First-principles data

Task: estimate the r2SCAN+U+rVV10 result for Fe(H₂PO₄)₂·2H₂O (#14).
Answer: electrons per atom (filled shells, O 2p) 5.0 and band centre from the valence band top (filled shells, O 2p) -5.27 eV

Task: estimate the r2SCAN+rVV10 result for MgSiSe₃ (#14).
Answer: mean electron effective mass 0.85 electron masses

Q: What does r2SCAN+U give for SrCuP2O7 (P21/c)?
A: The mean spins with what they induce (Cu) is 1 μB.

Q: What does r2SCAN+rVV10 give for Li₂AgOsCl₈ (#2)?
A: The electrons per atom (filled shells, Ag 4d) is 9.7, the band centre from the valence band top (filled shells, Ag 4d) is -2.56 eV, the electrons per atom (filled shells, Os 5d) is 5.9, the band centre from the valence band top (filled shells, Os 5d) is -4.19 eV, the electrons per atom (filled shells, Cl 3p) is 5.4 and the band centre from the valence band top (filled shells, Cl 3p) is -3.01 eV.